{"formula": "GaS", "sg": "R-3m", "case": "-1% biaxial strain in the (10-10) plane", "xc": "vdW-DF", "remark": "doubtful", "electron band mass [m₀]": 0.21}
{"formula": "Ba₆MoO₁₂W", "sg": "R3̄", "case": "+2% (101̄0) biaxial strain", "xc": "r2SCAN", "remark": "doubtful", "electron band mass [m₀]": 1.67}
{"formula": "BaBiCuS3", "sg": "Cmcm", "xc": "r2SCAN", "remark": "doubtful", "electron band mass [m₀]": 0.38}
{"formula": "beryllium telluride", "sg": "F4̄3m", "case": "+1.2% axial strain in the [110] direction", "xc": "GLLB-SC", "electron band mass [m₀]": 0.37}
{"formula": "CGa₂S", "sg": "I4̄2d", "case": "fixed Al₂CS cell", "xc": "LDA", "electron band mass [m₀]": 0.33}
{"formula": "ClH₃Sn", "sg": "Cmc2₁", "xc": "HSE06+D3", "electron band mass [m₀]": 0.50}
{"formula": "double perovskite La₂LiO₆Ta", "case": "pressure: 6 GPa", "xc": "r2SCAN", "electron band mass [m₀]": 1.95}
{"formula": "CCl4", "sg": "Cmc21", "xc": "HSE06+D3", "electron band mass [m₀]": 2.98}
{"formula": "As₆Ga₇Sb", "sg": "R3m", "xc": "TASK", "electron band mass [m₀]": 0.06}
{"formula": "NbO₁₀SbTa₂", "sg": "Cm", "xc": "PBEsol", "remark": "doubtful", "electron band mass [m₀]": 0.70}
{"formula": "gray selenium", "case": "+1.5% axial strain in the [112̄0] direction", "xc": "MS2", "electron band mass [m₀]": 0.24}
{"formula": "As₂Hf₂PdRu", "sg": "I4̄2d", "xc": "r2SCAN", "electron band mass [m₀]": 0.18}